| Formula | Case | Theory | Remark | Reacting H-C distance at the transition state [Å] | Reacting Ru-O distance at the transition state [Å] | Reacting O-H distance at the transition state [Å] | Reacting Ru-C distance at the transition state [Å] |
|---|---|---|---|---|---|---|---|
| methylated a-SiO<sub>2</sub> representing SiOCH, with surface densities of 2.8 nm⁻² for Si-CH<sub>3</sub> and 1.4 nm⁻² for OH | reaction O-H* + Ru(dmbd)(CO)3 → O-Ru(CO)3(dmbd·H)* (Ru(dmbd)(CO)3 = tricarbonyl(2,3-dimethylbutadiene)ruthenium) at a full inhibitor layer of (dimethylamino)trimethylsilane (bound by SiMe3(NMe2) + H* → SiC3H9* + C2H7N; 0.7 per nm²), 1.45 nm² supercell | r²SCAN+rVV10 | an unconfirmed saddle; one patch of a glass that a learned potential made; the slab may have a lower form | 1.28 | 2.89 | 1.44 | 2.37 |